Calculated properties

r²SCAN+rVV10 predicts that a top Y atom (originally bonded to 8 F) carrying 3 OCH3 (the surface has 3 F fewer) on YF3 surface with (010) orientation (surface area of 1.66 nm² per cell) (remark: a state may be metastable) has an atoms-in-molecules (AIM) Bader charge of Y of 2.37 e, a sum of the Bader charges of the ligands of -2.21 e, a Δz(Y), outward positive of 0.04 angstrom, a length of the shortest bond between Y and a surface atom of 2.27 angstrom and a number of bonds anchoring the yttrium atom to the surface that remain of 5.